Formula & Space group & Case & Theory & Result \\
\hline
LaAuS & P4/nmm & - & r²SCAN+rVV10 & volume 23.5 Å³ per atom \\
HfNi4As4 & Pm & - & r²SCAN+rVV10 & volume 14.9 Å³ per atom \\
Ti4CrC5 & I4/m & double counting: fixed, bands: r2scan, kelvin: 600 & r²SCAN+DMFT at 600 K with a fixed double counting, paramagnetic & energy gap from paramagnetic DMFT 0.0 eV; maximum persistent local magnetic moment along one axis in the paramagnetic state (DMFT) 0.71 Bohr magnetons; largest DMFT instantaneous local moment m_inst along the spin quantisation axis 2.03 Bohr magnetons \\
LuRu3B2 & P6/mmm & - & r2SCAN & theoretical density 10.77 g cm⁻³; signed distance to the hull of all other phases (positive above) 35 meV/atom; atomization energy per atom 6.44 eV/atom; density of states at the Fermi energy 0.59 per eV per atom \\
NbMnSi & P-62m & - & r2SCAN & theoretical density 6.78 g cm⁻³; signed distance to the hull of all other phases (positive above) 11 meV/atom; atomization energy per atom 5.38 eV/atom; density of states at the Fermi energy 0.56 per eV per atom \\
YRuVO6 & P2_1/c & - & r2SCAN & largest atomic magnetic moment 1.17 Bohr magnetons \\
MoPO4·H2O & C2/c & - & r2SCAN & computed electronic band gap 2.25 eV \\
BaCo2GeO6 & C2/c & - & r²SCAN+U & theoretical density 5.42 g cm⁻³; signed distance to the hull of all other phases (positive above) -10 meV/atom \\